Computed values

r²SCAN gives ordered Ga$_{0.7}$Al$_{0.3}$ (#12) a volume of 17.1 Å³/atom.
MACE-MPA-0 (machine-learned potential) gives PtAl$_{4}$Si (#166) a volume of 17.5 Å³/atom.
r²SCAN gives LaBiO2Se (P21/m) a volume of 21.2 Å³/atom.
HSE06 gives Sr4Ag4TeS3Br4 (I4mm) a volume of 26.1 Å³/atom.
PBEsol gives ordered Al$_{2}$Se$_{2.5}$S$_{0.5}$ (#8) (remark: doubtful: it relaxed to a cell whose proportions differ from the given one's by over 8%) a volume of 24.1 Å³/atom.
PBEsol predicts that Ni$_{3}$PtPd$_{3}$Al (#15) has a volume of 13.0 Å³/atom.
PET-MAD-S 1.6 (machine-learned potential) predicts that La3Pt2Ge4 (C2/m) has a volume of 23.0 Å³/atom.
LDA gives MgSnGe2O6 (R3) a volume of 12.7 Å³/atom.